Calculated properties

[HSE06 hybrid DFT] Fe3Co5Pd2 [P3m1]: density of electronic states g(E) within roughly 0.4 eV on either side of the Fermi level = 0.387 states/eV per atom, degree of spin polarisation around E_F = -42.06 %, largest local magnetic moment (spin contribution) = 3.297 μB
[PET-MAD-S 1.6 (machine-learned potential)] Ba4CaAl5Sn [P-6m2], Bi substituting for Sn, 1 in 4: substitutional energy = -0.83 eV
[PET-MAD-S 1.6+D3(BJ) (machine-learned potential)] Au1 Rb1 S2 Se1 [C2/c]: formation energy from the elements = -0.58 eV/atom
[r²SCAN+D3(BJ)-ATM] (100)-oriented Ir2 P2 Y1 surface [P4/nmm], slab thickness = 6.1 Å: surface energy γ = 1.60 J m-2
[r2SCAN meta-GGA] Pt1 Rh2 Y1 [C2/m], aluminum replacing platinum (site 1 of 2), substitution level 1/9: unit-cell parameter a = 9.154 angstrom, length of lattice vector b = 5.282 angstrom, length of lattice vector c = 9.173 angstrom, mean dopant-site bond length (CN = 6) = 2.576 angstrom, ΔV_atom/V_atom = -0.140 %
[r²SCAN+D3(BJ)] ZrNbTe4 [C2/m], neutral Zr-on-Nb antisite, 36-atom cell: average outward movement of the atoms coordinating the defect site = 0.053 angstrom, maximum change in position of a host atom = 0.062 angstrom
[GGA-PBEsol] Ni2BiSbO8 [Imm2]: volume per atom = 11.0 Å³ per atom
[HSE06 hybrid DFT] SrCuInSe3 [P21/m]: unit-cell parameter a = 8.441 angstrom, length of lattice vector b = 4.090 angstrom, length of lattice vector c = 8.832 angstrom, D_calc = 5.648 g/cm^3, avg. NN distance r_NN = 2.668 angstrom, β angle of the conventional unit cell = 104.1 °
[PET-OMat-S (machine-learned potential)] SnGe15 [Amm2], neutral Ge vacancy (site 7 of 11), 32-atom cell, Sn-rich: energy of formation = 1.60 eV
[GGA-PBEsol] (010)-oriented Ga2 Pd1 Y2 surface [C2/m], slab thickness = 8.6 Å: surface energy γ = 1.47 J m-2
[r2SCAN meta-GGA] (100)-oriented Co1 Rh2 Sb1 surface [I4/mmm], slab thickness = 7.9 Å: avg. NN distance r_NN = 2.643 angstrom, slab thickness between the outermost nuclei = 6.278 angstrom, minimum atomic pair distance r_min = 2.624 angstrom
[optPBE-vdW] HfZr4C4 [I4/m], (101) surface, 11.8 Å film: density of electronic states g(E) within roughly 0.2 eV on either side of the Fermi level = 0.415 states/eV per atom